DFT results

According to r2SCAN+U, CeAsO3 [P21/c] has a mean Bader charge on cerium atoms of 2.22 e, a mean Bader charge on arsenic atoms of 1.69 e and a mean Bader charge on oxygen atoms of -1.30 e. According to r2SCAN, KTl(CN)4 [I41/a] has a conduction-band density-of-states effective mass of 3.4 m_e, a N_C (300 K) of 1.6e+20 cm⁻³, an energy separation to the next conduction band of 0.14 eV, an effective hole mass of 6.1 m_e, a DOS effective mass m*_DOS (holes) of 12 m_e and a N_V (300 K) of 1.1e+21 cm⁻³. According to r2SCAN, the Ca-Au-Pb compound Ca3Au2Pb3 [P-62m] has a reflectivity for light of wavelength 450 nm of 52 %, a reflectivity for light of wavelength 550 nm of 65 %, a reflectivity for light of wavelength 633 nm of 76 % and a reflectivity for light of wavelength 650 nm of 76 %. At the r2SCAN level, Tl2Ru2O7 (thallium ruthenium oxide) [Fd-3m] shows a Pugh's ratio B/G of 2.13, a longitudinal sound velocity of 5.60 km/s, a shear-wave speed c_s of 3.01 km/s, a mean sound velocity v_m of 3.36 km/s, a Debye temperature θ_D of 436 K and a minimum lattice thermal conductivity of 1.2 W/mK. At the r2SCAN level, TbCo4B4 (terbium cobalt boride) [P42/nmc] shows a ΔE_f of -0.4 eV/atom. According to r2SCAN, WMnAs2 (tungsten manganese arsenide) [Pmn21] has a 4p-projected electron count per As site in the occupied bands of 3.6 and an occupied As 4p band center relative to the Fermi level of -4.37 eV. According to r2SCAN, the Pt-Ga-Al compound PtGaAl4 [I41/amd] has a 3p-projected electron count per Al site in the occupied bands of 2.0 and an occupied Al 3p band center relative to the Fermi level of -4.06 eV. According to r2SCAN, Y2Pt9Bi [P4/mmm] has an unscreened free-carrier plasma energy ħω_p of 3.06 eV, a lowest principal unscreened plasma frequency of 2.86 eV, a position of the lowest plasmon resonance of 12.77 eV, an α_s (opaque sample) of 43 %, a visible light transmittance of a 10 nm film of 16 % and a width of the photon-energy range with hyperbolic dispersion of 0.00 eV. According to r2SCAN, the Ca-Sc-Au compound CaScAu2 [P4/mmm] has a mean Bader charge on calcium atoms of 1.37 e, a mean Bader charge on scandium atoms of 1.64 e and a mean Bader charge on gold atoms of -1.51 e. At the r2SCAN level, In2AlCrS6 (indium aluminum chromium sulfide) [C2/c] shows a mean Cr spin moment together with the spin it induces in its surroundings of 3 μB. According to r2SCAN, the Ti-Co-Os-Al compound TiCoOsAl [F-43m] has an electron band mass of 1.20 m_e. According to r2SCAN, Ba4Ti11O26 (barium titanium oxide) [P1] has a Pugh's ratio B/G of 2.06, a longitudinal sound velocity of 6.75 km/s, a shear-wave speed c_s of 3.66 km/s, a mean sound velocity v_m of 4.09 km/s, a Debye temperature θ_D of 517 K and a minimum lattice thermal conductivity of 1.4 W/mK. At the r2SCAN level, Pt8GaSi2 (platinum gallium silicide) [C2/m] shows a small-sphere absorption in water over the 400–700 nm range of 16 μm²/μm³ and a small-sphere absorption in water over the 700–1350 nm range of 4.6 μm²/μm³. According to r2SCAN, BaCrS3 (barium chromium sulfide) [Pnma] has an average QTAIM atomic volume of Ba of 25.7 Å³, an average QTAIM atomic volume of Cr of 9.1 Å³ and an average QTAIM atomic volume of S of 25.3 Å³. At the r2SCAN level, the Mg-Ag-Zn compound Mg2Ag3Zn2 [C2/m] shows an Im ε_inter at ħω = 3 eV of 9.1 and an Im ε_inter at ħω = 5 eV of 2.4. At the r2SCAN+rVV10 level, Cs2KPa3S8 (cesium potassium protactinium sulfide) [Cm] shows a magnetization of 0.049 T and a spin polarization P at the Fermi energy of 100 %.